Simulation summary

Within DFT-r2SCAN, the (20-1) surface plane of Cu<sub>6</sub>Zn<sub>3</sub>Sn<sub>3</sub>Se<sub>4</sub>S<sub>8</sub> (Cm, #8) (Cu<sub>4</sub>Se<sub>3</sub>S (out of Cu<sub>6</sub>Se<sub>4</sub>S<sub>2</sub>) termination above Zn<sub>3</sub>Sn<sub>3</sub>S<sub>6</sub>, from the bulk band edges) is found to have an ionization energy of 5.4 eV.
The (011) surface plane of Hg<sub>3</sub>Bi<sub>4</sub>Sb<sub>2</sub> (P-1, #2) (a half layer of Hg termination above Bi<sub>2</sub>Sb, pattern: 1 of 2 that end so) was studied in r²SCAN+rVV10, where its work function equals 4.2 eV.
Within DFT-r2SCAN, the (001) surface plane of NiRhAs (P4/nmm, #129) (Rh termination above As) is found to have a work function of 4.3 eV.
The (0001) surface plane of Ca<sub>2</sub>Ni<sub>7</sub> (R-3m, #166) (a half layer of Ni termination above Ca) was studied in DFT-r2SCAN, where its outer atoms move out from slab middle (Ni) equals -0.24 Å.